Within hybrid DFT (HSE06), monoclinic V₆Hf₂Co₂TlNa₅O₂₄ (space group C2, No. 5) is found to have a theoretical minimum direct energy gap of 3.65 eV.